Simulation summary

## Ba2Ni2Zn (space group Immm)
DFT-r2SCAN results
wavelength of the dip in reflectivity: 480 nm
reflectivity at the dip: 48 %

## MoBr2Cl3 (space group P-1)
r2SCAN+U+rVV10 shifted to the HSE06 gap results
calculated absorption onset energy minus bandgap: 0.07 eV
direct absorption edge (α = 10 μm⁻¹): 1.27 eV
absorption coefficient at 589 nm from direct transitions: 16 per μm
ideal solar cell efficiency for a 0.5 μm thick absorber with direct absorption only: 30.5 %